DFT results

r²SCAN run on La2Si (space group Pnma) finished: E_form = -0.59 eV per atom
r2SCAN+rVV10 run on Mg22SnTe24 (magnesium tin telluride) (space group P-42m, tetragonal) finished: bulk modulus B = 36 GPa
r2SCAN+rVV10 run on K2Zr(PO4)2 (space group P-3) finished: computed band-gap energy = 5.38 eV
r²SCAN run on BeGaVO4 (beryllium gallium vanadium oxide) (space group Pnma, orthorhombic), (121) surface plane finished: r²SCAN adsorption energy E_ads of molecularly adsorbed NH3 = -1.30 eV
HSE run on CuInZrSeS2 (space group Cmcm) finished: computed band-gap energy = 1.09 eV
r²SCAN run on Ag5BiF8 (silver bismuth fluoride) (space group I-4m2, tetragonal) finished: modulus of elasticity in shear = 9 GPa, tensile modulus = 26 GPa
HSE run on CuAsSe (space group Pbcn, orthorhombic) finished: computed band-gap energy = 0.63 eV
r2SCAN+rVV10 run on Ga3AsTe2Se (space group Pmm2, orthorhombic) finished: magnetic moment per atom = 0.00 μB per atom
GGA-PBEsol run on Rh2InGe2 (rhodium indium germanide) (space group P-3m1, trigonal) finished: E_form = -0.37 eV per atom
r2SCAN+U+rVV10 run on MoO3 (molybdenum(VI) oxide) (space group P21/c, monoclinic), (001) surface plane finished: surface energy γ = 0.43 J m⁻²
r²SCAN run on Ni3InSn4Sb (nickel indium tin antimonide) (space group P-3m1, trigonal), (0001) surface plane, slab: large finished: OH adsorption energy (r2SCAN) = 0.46 eV, COOH adsorption energy (r2SCAN) = -0.09 eV, ΔEad(OH) − ΔEad(COOH) from DFT with r²SCAN = 0.55 eV
r²SCAN run on Zn2Al2S5 (zinc aluminum sulfide) (space group P21, monoclinic) finished: modulus of elasticity in shear = 30 GPa, tensile modulus = 74 GPa
r²SCAN run on AgCu2PS4 (space group Pmn21, orthorhombic), (110) surface plane finished: surface energy γ = 0.23 J m⁻²
r2SCAN+U run on Cu3Ti2Ta2O12 (copper titanium tantalum oxide) (space group Pn-3, cubic), (100) surface plane finished: VBM depth below vacuum = 6.60 eV
r²SCAN run on La15Al16O48 (space group R32), (11-20) surface finished: surface energy γ = 1.53 J m⁻²
r²SCAN run on MgPt2Sn3 intermetallic (space group P42/mcm, tetragonal), (111) surface plane finished: surface energy γ = 0.74 J m⁻²